Calculated properties

[r2SCAN] ZrNbO₄ (C2/m, #12): bulk elastic modulus = 182 GPa
[r2SCAN] Fe₂CoAl₈ (C2/m, #12), (11-1)-oriented surface: surface energy γ = 1.57 J m-2
[r2SCAN] FeCo₁₄Ge (P4/mmm, #123): maximum local moment m_max = 2.96 Bohr magnetons, saturation magnetisation μ_0M_s = 1.82 T, abs(P(E_F)) = 60 %, energetic preference for ferromagnetism over the lowest-lying alternative ordering = 85 meV per magnetic atom
[r2SCAN] MgSnF₆ (magnesium hexafluorostannate) (R-3, #148): shear modulus = 31 GPa, Young's modulus (Y) = 63 GPa
[an optimally tuned hybrid (PBE-based, with a spin-orbit correction)] β-cadmium diphosphide: calculated difference between the minimum direct gap and the fundamental gap with the optimally tuned hybrid functional = 0.18 eV
[r2SCAN+rVV10] BaRhZn₃ (Imma, #74), (010)-oriented surface: E_vac − E_F = 2.64 eV
[r2SCAN+rVV10] TlCaCl₃ (thallium calcium chloride) (Pnma, #62): heat of formation = -2.18 eV per atom
[r2SCAN+rVV10] chalcopyrite silver indium telluride, (110)-oriented surface: χ (semilocal DFT) = 4.63 eV, ionisation energy I at the semilocal level = 5.18 eV
[r2SCAN] SrAs₂S₄ (P1, #1): V/N = 26.4 A^3/atom
[r2SCAN] Hf₄Al₃ (P6/mmm, #191), (10-10)-oriented surface (remark: on the Hf2Al side of (10−10), next to Hf): H₂ dissociation barrier relative to the adsorbed molecule at the r2SCAN level = 0.09 eV, r²SCAN transition state energy for dissociative chemisorption of H₂ = -0.47 eV
[LDA] Cu₂GeTe₃ (copper germanium telluride) (Imm2, #44), (011)-oriented surface: surface energy γ = 0.51 J m-2
[r2SCAN] Zn₅In₂S₈ (I-4m2, #119), (213)-oriented surface: surface energy γ = 0.63 J m-2